DFT results

Formula & Case & Method & Remark & Mean internuclear distance r of the bonds taking part in the stretch [angstrom] \\
\hline
α-quartz SiO$_{2}$(0001) (9.7 geminal silanols nm⁻²) & band of the Si-O stretch of OH bonded to Si (mixed with the bend of OH bonded to Si; motion of the slab's own bonds; the lower in wavenumber of 2 such; one mode per cell) at the reacting site after the step O-H* + HfCl4 → O-HfCl3* + HCl, 1.4 nm² cell & rev-vdW-DF2 & the product may have lower forms & 1.651 \\